DFT results

- bare In0.5Ga0.5As(110), surface As atom (bonded to Ga and As, and to Cl of the adsorbate; 0.1 Å above the adsorbate-free surface's top heavy atom) beside reacted ClF3 (split into Cl (on As and In), F (on Ga), F (on In) and F (on Ga and In)), coverage 0.69 per nm²: r2SCAN+rVV10 (remark: the alloy is an ordered stand-in; other products may be lower) d_As-Ga 2.45 Å, length of the As–As bond 2.46 Å, bond length between surface As and adsorbate Cl 2.35 Å